SiF4 adsorbed on Si-terminated HfSi(210) (axes b < c < a)
functional: r2SCAN+rVV10//rev-vdW-DF2
remark: the same calculation in rev-vdW-DF2 missed its lab check
adsorption energy (negative if bound): -0.50 eV
formation energy (against HF(g), SiH4(g) and H2(g)): -6.03 eV

AlN, Li–C complex (Li_Al–C_N), charge -1, atom: Al with 3 N at 1.87 to 1.93 Å and 1 C at 1.93 Å, 1.9 Å from the defect
functional: r2SCAN
Bader charge of Al (ground state): 2.37 e
change in the Bader charge of Al (from the perfect crystal): -0.03 e